Crystal	System	Functional	Remark	Result
monoclinic HfO2	point defect Cu_{Hf}, charge -2, spin 1/2, about C1 symmetry, nucleus: Cu with 4 O at 1.91 to 2.11 Å, part of the defect and with the most spin	r2SCAN on HSE06 geometries	transition-metal guests' couplings missed their lab check; much of the isotropic part may be the PAW potential's error; the orbital term is left out, and may be large	⁶³Cu isotropic hyperfine constant -301 MHz
wurtzite GaN	point defect Ag_{Ga}, defect charge -2, conc. 1E20 cm-3, w/o free-carrier scattering, directional avg.	r2SCAN + T-matrix and Boltzmann transport	this method missed its lab check on dopants that give free carriers; the defect's scattering is probably a little low	κ_L at 200 K 128 W m-1 K-1; κ_L at 400 K 73.7 W m-1 K-1; κ_L at 600 K 55.0 W m-1 K-1
amorphous In-Ga mixed oxide with a molar In-to-Ga ratio of 3:1	mean spectrum of 8 random O atoms, quenched sample no. 3, free of defects, convolved with a 1 eV broadening function, energies calibrated on the observed peak of ZnO	r2SCAN with a full core hole	such values missed their lab check; a learned potential made the glass	oxygen K-edge XAS onset (0.25 Mb cross-section threshold) 531.75 eV; O K-edge XAS centroid (528–548 eV) 538.26 eV; 1st peak energy in O K-XANES (of 2 peaks) 533.8 eV; O K-edge XAS peak position (peak 2 of 2) 538.4 eV
dissociative electron attachment to gas-phase MoHCl3 yielding MoHCl2⁻ + Cl	-	CCSD(T)//ωB97X-D3(BJ)	not checked against measurements	reaction threshold energy from thermochemistry at 0 K 1.39 eV